Simulation summary

We ran SevenNet-l3i5 (machine-learned potential) on the (110) surface of Co5Pd (P4/mmm) (7.2 Å film) and found that its surface energy σ is 2.3 J/m^2.
When a (100) slab of CaGa2Pt2 (P4/nmm, no. 129) (4.1 Å film) is calculated with PBEsol, the surface energy σ is 1.1 J/m^2.
We ran r2SCAN+SOC on a (10-10) slab of Br6Ca2Pb (P-31m, no. 162) (12.6 Å film) (remark: doubtful: it includes the strain energy of another functional's geometry) and found that its surface energy σ is 0.3 J/m^2.
When a (110) slab of CrMn2Si (Fm-3m, no. 225) (3.9 Å film) is calculated with r²SCAN (remark: doubtful: it includes the strain energy of another functional's geometry), the surface energy σ is 1.8 J/m^2.
When a (010) slab of AlGa2P2Sb (Imm2, no. 44) (12.0 Å film) is calculated with r²SCAN, the surface energy σ is 0.9 J/m^2.
When a (010) slab of Al4NbNi2Ta (Cm, no. 8) (7.5 Å film) is calculated with r2SCAN+rVV10, the surface energy σ is 2.2 J/m^2.
When the (100) surface of CaCo2Si2 (I4/mmm) (11.5 Å film) is calculated with r²SCAN, the surface energy σ is 2.0 J/m^2.
When a (11-20) slab of BaCuIrNi (R3m, no. 160) (6.3 Å film) is calculated with PBEsol, the surface energy σ is 1.5 J/m^2.
When a (010) slab of Pt3S2Se2Te2 (Cm, no. 8) (7.7 Å film) is calculated with r²SCAN (remark: doubtful: it includes the strain energy of another functional's geometry), the surface energy σ is 0.9 J/m^2.
We ran r²SCAN on a (110) slab of Au4Ca5Ge (P4/mmm, no. 123) (10.0 Å film) and found that its surface energy σ is 0.7 J/m^2.
When a (010) slab of Pd2S2Y7 (Imm2, no. 44) (22.3 Å film) is calculated with PET-OMat-S (machine-learned potential), the surface energy σ is 1.2 J/m^2.
When a (100) slab of Br2CuLi4N (Immm, no. 71) (7.3 Å film) is calculated with HSE06 (remark: doubtful: it includes the strain energy of another functional's geometry), the surface energy σ is 0.7 J/m^2.